Ag7Co (I4/mmm) by DFT-PBEsol (remark: not the ground state) => net magnetic moment 0.2 μB per atom